Simulation summary

Calculations on CrW₂NbC₄ in Pmm2 with MACE-MPA-0 (machine-learned potential) yield a Hill-averaged shear modulus G_H of 147.8 GPa, a Young's modulus (Voigt–Reuss–Hill average) of 388.7 GPa, a Poisson's ratio (Voigt–Reuss–Hill average) of 0.315, a polycrystalline longitudinal elastic wave velocity v_l of 6.928 km s⁻¹, a transverse wave speed c_T in a polycrystalline solid of 3.602 km s⁻¹ and a θ_D from the mean sound velocity of 553.2 K.